Sr2MgGe2O7 melilite, under uniaxial strain of +0.5% in the [001] direction
functional: DFT (PBE)
remark: doubtful
directional harmonic mean hole mass ⟨1/m_h*⟩⁻¹: 5.662 m_0

La1 O6 Sc1 Y2 [P3m1]
functional: SevenNet-l3i5 (machine-learned potential)
formation energy: -3.40 eV/atom